Calculated properties

1. CaMnAsH (space group P4/nmm), (100) surface, 5.7 Å film: GGA-PBEsol WF 3.2 eV
2. Sr5Mg (space group P-62m), (10-10) surface, 18.2 Å film: HSE06 WF 2.5 eV
3. BCaNRu (space group P4/nmm), (100) facet, 3.6 Å film: HSEsol WF 2.9 eV
4. Cs2I6Ta (space group Fm-3m), (111) facet, 19.7 Å film: GGA-PBEsol WF 3.9 eV
5. AgCuSr, film, in (11-20) orientation,, about 11 Å thick, with Pd for the outermost Ag: r²SCAN WF 3.1 eV
6. MoIr3 (space group P63/mmc), (0001) surface, 8.7 Å film: mBEEF WF 5.5 eV
7. S2Sc3Se (space group Immm), (100) facet, 7.4 Å film: r2SCAN+SOC WF 3.1 eV
8. Ba2MgSn6 (space group P-3m1), (11-20) facet, 6.9 Å film: r²SCAN WF 3.8 eV
9. CaIn2Ir4Sn4 (space group I-42m), (001) surface, 9.6 Å film: GGA-PBEsol WF 4.6 eV
10. GeSSe (space group Pmm2), 2D sheet, 3 layers: optB88-vdW (remark: doubtful) WF 4.5 eV
11. Ir6CoGa5 (space group Immm), (001) surface, 12.7 Å film: HSE06 (remark: doubtful) WF 5.0 eV
12. AgRu2Y4, film, in (0001) orientation,, about 8 Å thick (on the ordered crystal's own axes): GGA-PBEsol WF 2.7 eV